B<sub>3</sub>Ir (P6<sub>3</sub>/mmc) by DFT-r2SCAN → bulk elastic modulus 299 GPa
sulvanite-type copper tantalum telluride by DFT-r2SCAN → bulk elastic modulus 34 GPa
Ti5NiSb3 (P63/mcm) by DFT-r2SCAN → bulk elastic modulus 129 GPa
SnTi<sub>6</sub>Zn (Pm-3) by DFT-r2SCAN → bulk elastic modulus 112 GPa
HfMn2Ga5 (I4/mmm) by DFT-r2SCAN → bulk elastic modulus 99 GPa
Al<sub>16</sub>Co<sub>7</sub>Zr<sub>6</sub> (Fm-3m) by DFT-r2SCAN → bulk elastic modulus 138 GPa
MnSeTe<sub>4</sub>Zn<sub>4</sub> (I-4) by r2SCAN+rVV10 → bulk elastic modulus 53 GPa
C<sub>6</sub>Hf<sub>5</sub>Ta (C2/m) by DFT-r2SCAN → bulk elastic modulus 262 GPa
Na<sub>4</sub>O<sub>3</sub>Sn (Cc) by DFT-r2SCAN → bulk elastic modulus 39 GPa
Hf5TaOs4 (P4/mmm) by DFT-r2SCAN → bulk elastic modulus 207 GPa
lanthanum hafnium oxide pyrochlore by DFT-r2SCAN → bulk elastic modulus 176 GPa
3R-copper indium oxide by DFT-r2SCAN → bulk elastic modulus 140 GPa